DFT results

CdCoO2 (space group P4/mmm, tetragonal) by RPA@r2SCAN (remark: doubtful: it includes the strain energy of another functional's geometry) => alloy formation enthalpy from the Fm-3m parent compounds CdO and CoO 140.4 meV/atom
CdCo3O4 (space group Pm-3m, cubic) by WC (remark: not the ground state; doubtful: it includes the strain energy of another functional's geometry) => alloy formation enthalpy from the Fm-3m parent compounds CdO and CoO 156.2 meV/atom